Simulation summary

luzonite AlGa3As4 (P-43m, cubic), 300 K; r2SCAN meta-GGA; ω at 50% κ_ph accumulation: 53 1/cm; ω at 90% κ_ph accumulation: 113 1/cm
V5S8 (C2/m, monoclinic), 300 K; r2SCAN meta-GGA; ω at 50% κ_ph accumulation: 68 1/cm; ω at 90% κ_ph accumulation: 128 1/cm
Pb2O3 (P21/c, monoclinic), 600 K; r2SCAN meta-GGA; ω at 50% κ_ph accumulation: 35 1/cm; ω at 90% κ_ph accumulation: 282 1/cm
FeKCl3 (Pnma, orthorhombic), 300 K; r2SCAN+U; ω at 50% κ_ph accumulation: 43 1/cm; ω at 90% κ_ph accumulation: 121 1/cm
ScYN2 (R-3m, rhombohedral), 300 K; r2SCAN meta-GGA; ω at 50% κ_ph accumulation: 118 1/cm; ω at 90% κ_ph accumulation: 331 1/cm
YSi3N5 (P212121, orthorhombic), 600 K; r2SCAN meta-GGA; ω at 50% κ_ph accumulation: 75 1/cm; ω at 90% κ_ph accumulation: 492 1/cm
Y4N2Te2S (C2/m, monoclinic), 300 K; r2SCAN meta-GGA; ω at 50% κ_ph accumulation: 56 1/cm; ω at 90% κ_ph accumulation: 151 1/cm
α-Y2Si2O7 (P-1, triclinic), 600 K; r2SCAN meta-GGA; ω at 50% κ_ph accumulation: 80 1/cm; ω at 90% κ_ph accumulation: 320 1/cm
Bi2GdO4Cl (P4/mmm, tetragonal), 300 K; r2SCAN meta-GGA; ω at 50% κ_ph accumulation: 60 1/cm; ω at 90% κ_ph accumulation: 303 1/cm
low-temperature tetragonal NiPr2O4, 300 K; r2SCAN+U; ω at 50% κ_ph accumulation: 60 1/cm; ω at 90% κ_ph accumulation: 260 1/cm
CoPdTeO6 (P-31c), at 300 K; r2SCAN+U; ω at 50% κ_ph accumulation: 79 1/cm; ω at 90% κ_ph accumulation: 195 1/cm
Cu3Sr2O4Br2 (I4/mmm, tetragonal), 600 K; r2SCAN meta-GGA; ω at 50% κ_ph accumulation: 67 1/cm; ω at 90% κ_ph accumulation: 291 1/cm
CrScZnO4 (Imma, orthorhombic), 300 K; r2SCAN+U; ω at 50% κ_ph accumulation: 70 1/cm; ω at 90% κ_ph accumulation: 209 1/cm
half-Heusler SnPtTh, 600 K; r2SCAN meta-GGA; ω at 50% κ_ph accumulation: 48 1/cm; ω at 90% κ_ph accumulation: 129 1/cm
HfZn2O4 (C2/m, monoclinic), 300 K; r2SCAN meta-GGA; ω at 50% κ_ph accumulation: 54 1/cm; ω at 90% κ_ph accumulation: 170 1/cm
Ca6CoN5 (P63/mcm), at 600 K; r2SCAN meta-GGA; ω at 50% κ_ph accumulation: 80 1/cm; ω at 90% κ_ph accumulation: 217 1/cm
PdYAs (Pnma, orthorhombic), 600 K; r2SCAN meta-GGA; ω at 50% κ_ph accumulation: 42 1/cm; ω at 90% κ_ph accumulation: 139 1/cm
Bi3LaS6 (P21/m, monoclinic), 300 K; r2SCAN+rVV10; ω at 50% κ_ph accumulation: 32 1/cm; ω at 90% κ_ph accumulation: 104 1/cm
dolomite-type MgSnB2O6, 600 K; r2SCAN meta-GGA; ω at 50% κ_ph accumulation: 99 1/cm; ω at 90% κ_ph accumulation: 282 1/cm
Y2VO8P (I-4m2, tetragonal), 600 K; r2SCAN meta-GGA; ω at 50% κ_ph accumulation: 80 1/cm; ω at 90% κ_ph accumulation: 194 1/cm
CoCu2BaSe4 (Ama2, orthorhombic), 300 K; r2SCAN meta-GGA; ω at 50% κ_ph accumulation: 29 1/cm; ω at 90% κ_ph accumulation: 76 1/cm
BiScS2 (P1), at 300 K; r2SCAN+rVV10; ω at 50% κ_ph accumulation: 92 1/cm; ω at 90% κ_ph accumulation: 180 1/cm
PtAc2RaO5 (P4/mbm, tetragonal), 600 K; r2SCAN meta-GGA; ω at 50% κ_ph accumulation: 64 1/cm; ω at 90% κ_ph accumulation: 293 1/cm
KHoW2O8 (C2/c), at 300 K; r2SCAN meta-GGA; ω at 50% κ_ph accumulation: 55 1/cm; ω at 90% κ_ph accumulation: 319 1/cm
wurtz-stannite CdAg2GeS4, 300 K; r2SCAN meta-GGA; ω at 50% κ_ph accumulation: 23 1/cm; ω at 90% κ_ph accumulation: 83 1/cm
InCoTeO6 (P312, trigonal), 300 K; r2SCAN+U; ω at 50% κ_ph accumulation: 85 1/cm; ω at 90% κ_ph accumulation: 190 1/cm
GaSrAs (Pnma, orthorhombic), 600 K; r2SCAN+rVV10; ω at 50% κ_ph accumulation: 49 1/cm; ω at 90% κ_ph accumulation: 122 1/cm
LaCr3B4O12 (R32, rhombohedral), 300 K; r2SCAN+U; ω at 50% κ_ph accumulation: 83 1/cm; ω at 90% κ_ph accumulation: 233 1/cm
PtCuF6 (Cc, monoclinic), 300 K; r2SCAN meta-GGA; ω at 50% κ_ph accumulation: 54 1/cm; ω at 90% κ_ph accumulation: 154 1/cm
NiHfF6 (R-3), at 600 K; r2SCAN+U; ω at 50% κ_ph accumulation: 60 1/cm; ω at 90% κ_ph accumulation: 189 1/cm
ZnNdSbO (P4/nmm, tetragonal), 600 K; r2SCAN meta-GGA; ω at 50% κ_ph accumulation: 53 1/cm; ω at 90% κ_ph accumulation: 363 1/cm
WAl5 (P6322), at 300 K; r2SCAN meta-GGA; ω at 50% κ_ph accumulation: 87 1/cm; ω at 90% κ_ph accumulation: 272 1/cm